Simulation summary

HgAsP (R3m) was studied in DFT-HSE06, where its computed band gap equals 0.87 eV.
Ti4Zn5 (I4/mmm) was studied in DFT-r2SCAN, where its computed band gap equals 0.00 eV.
YWN3 (P21/m) was studied in GW (G₀W₀@r²SCAN), where its computed band gap equals 2.51 eV.
sulphur (P3121) was studied in r²SCAN+rVV10, where its computed band gap equals 2.12 eV. Measurements on S (native sulfur, Fddd) find a band gap of 2.6 eV (approximate).
Within DFT-HSE06, Gd3Te2Se2 (C2/m) is found to have a computed band gap of 0.00 eV.
Rb3SrCe2O6 (C2/m) was studied in r²SCAN+U, where its computed band gap equals 0.00 eV.
Within r²SCAN+rVV10, NaTl2InBr4 (P2/m) is found to have a computed band gap of 1.54 eV.
LiMgPdSb (F-43m) was studied in DFT-HSE06, where its computed band gap equals 0.00 eV.
NaPb (I41/acd) was studied in DFT-HSE06, where its computed band gap equals 0.27 eV.
Ti2Fe2Ru2GaAl (P-4m2) was studied in DFT-r2SCAN, where its computed band gap equals 0.00 eV.
Within DFT-HSE06, RhIrBr6 (C2) is found to have a computed band gap of 2.32 eV.
YScPtAu (F-43m) was studied in DFT-r2SCAN, where its computed band gap equals 0.00 eV.
MgNbRhZn (F-43m) was studied in DFT-HSE06, where its computed band gap equals 0.00 eV.
Within DFT-r2SCAN, Ta4CoP (I422) is found to have a computed band gap of 0.00 eV.
Within DFT-HSE06, Cs4Ge(P2S6)2 (C2/c) is found to have a computed band gap of 3.19 eV. Experimentally, Cs4Ge(P2S6)2 (monoclinic) has a band gap of 3.1 eV.
K2IrBr4F2 (C2/m) was studied in r²SCAN+rVV10, where its computed band gap equals 0.36 eV.
Within DFT-HSE06, C28H26FeN4O18 (P-1) is found to have a computed band gap of 0.00 eV.
Within DFT-r2SCAN, CeTh3O8 (Pm-3m) is found to have a computed band gap of 2.13 eV.
Ba2MnPtO6 (P-3m1) was studied in DFT-HSE06, where its computed band gap equals 3.54 eV.
Within DFT-HSE06, SrNi2TeO6 (R3) is found to have a computed band gap of 3.64 eV.
Within DFT-HSE06, BaLa2ZnS5 (I4/mcm) is found to have a computed band gap of 2.33 eV.
TlNpO3 (P4/mbm) was studied in DFT-HSE06, where its computed band gap equals 2.44 eV.
Within DFT-HSE06, Na2ThSnSe4 (P2/m) is found to have a computed band gap of 1.54 eV.
Within r²SCAN+U, Sr9Co2Mn5O21 (C2/c) is found to have a computed band gap of 2.51 eV.
Within DFT-HSE06, C8H15F6N2P (P21/m) is found to have a computed band gap of 6.40 eV.
Sr3CaV4O12 (P2/m) was studied in DFT-HSE06, where its computed band gap equals 1.51 eV.
K2LiCrH6 (P-3m1) was studied in DFT-HSE06, where its computed band gap equals 4.76 eV.
SrMgAg4Ga2 (R-3m) was studied in DFT-r2SCAN, where its computed band gap equals 0.00 eV.
Within DFT-HSE06, RaNiO2 (Cmcm) is found to have a computed band gap of 2.67 eV.
Within DFT-HSE06, CaVO2 (R-3m) is found to have a computed band gap of 3.30 eV.
Within DFT-HSE06, Sr2BiSnS5 (Cmc21) is found to have a computed band gap of 0.00 eV.
half-Heusler TiRhSb was studied in GW (G₀W₀@r²SCAN), where its computed band gap equals 1.13 eV.